Computed values

- Cu (111), bare, bis(ethylcyclopentadienyl)ruthenium adsorbed on a full inhibitor layer of hexafluoroacetylacetone (enol) (bound by Hhfac → C5HO2F6* + ½ H2; 2.7 per nm²), 1.48 nm² supercell: r2SCAN+rVV10 (remark: the inhibitors move aside, over an unknown barrier) minimum H(molecule)–Cu(surface) distance 2.62 Å, vertical distance of the precursor's Ru above the undisturbed layer's highest heavy atom 2.3 Å, Bader net charge of the adsorbate 0.08 e